DFT results

* LuN [Fm-3m]: r2SCAN+rVV10 ρ 11.92 g/cm3, energy relative to the most stable decomposition products -754 meV/atom, cohesive energy E$_{c}$ 6.85 eV/atom [measured: density = 11.59 g/cm³ (cubic, theoretical)]
* LiAl(CN$_{2}$)$_{2}$ [Pbcn]: r2SCAN+D4 ρ 2.43 g/cm3, energy relative to the most stable decomposition products -13 meV/atom
* Rh$_{2}$IrH$_{2}$ [I4/mmm]: r2SCAN ρ 14.21 g/cm3, energy relative to the most stable decomposition products 138 meV/atom, cohesive energy E$_{c}$ 4.42 eV/atom, DOS at E$_{F}$ 0.87 per eV per atom
* TiNb$_{2}$MoN$_{4}$ [P$\bar{6}$m2]: LDA ρ 8.01 g/cm3, DOS at E$_{F}$ 0.36 per eV per atom